First-principles data

We ran r²SCAN on the dilute limit of Ru doping in hexagonal titanium diboride and found that its heat of solution of ruthenium on the titanium sublattice is 0.67 eV, its ΔH_sol(Ru on Ti site) at saturation is 1.61 eV, its Ru_Ti defect relaxation volume ΔV_rel is -0.2 Å^3 and its E_b(Ru_Ti–vacancy) is 0.94 eV.